Q: What does WC give for tetragonal Rb$_{2}$MgH$_{4}$ (I4/mmm)?
A: The volume is 17 Å³ per atom.

Q: What does M08-HX give for cubic Rb$_{2}$LiAlF$_{6}$ (Fm-3m)?
A: The computed smallest direct gap is 12.80 eV.